Task: estimate the rev-vdW-DF2 result for Ga in place of one Cu atom 1.2 Å below the Cu(110) surface.
Answer: height of Ga above the clean surface's top atoms -0.93 Å, displacement of Ga from the lattice site 0.23 Å, distance from Ga to the nearest Cu 2.48 Å, Bader charge of Ga 0.26 e and largest displacement of a host atom 0.10 Å